* NiY2 [Pnma]: DFT-r2SCAN 450 nm reflectance 43 %, 550 nm reflectance 51 %, 633 nm reflectance 52 %, 650 nm reflectance 52 %